Calculated properties

compound, space group, case, theory, lowest optical phonon at the zone centre (negative if imaginary) [cm⁻¹]
ordered Ba0.75Ca0.25Si2, #65, -, SevenNet-l3i5 (machine-learned potential), -77.36
MoSTe, #160, "(0001) biaxial strain, ε = +2.4%", vdW-DF-cx, 160.5
AgO4I, #121, -, PBE+D3(BJ), 74.12
AlBN2, #115, [100]–[001] shear strain: +1.2%, LDA, 435.5
ZrTa4C5, #12, -, PET-OMat-S (machine-learned potential), 96.29
VO2 (vanadium(IV) oxide), -, "freestanding sheet, lattice fixed to that of WO2", PBE, 194.9
WNi2, I4/mmm, -, PET-OMat-S (machine-learned potential), 167.0
3C-carborundum, -, "(001) biaxial strain, ε = -3%", EDIP (force field), 1027
GeSi3, R3m, -, LDA, 94.96
CsLiTa2O6, P4/mmm, -, PBEsol, -209.8
Fe3CoNi8, #47, -, EAM (force field), 107.8
Ge3As4, #220, "(001) biaxial strain, ε = -1.6%", SevenNet-l3i5+D3(BJ) (machine-learned potential), 18.93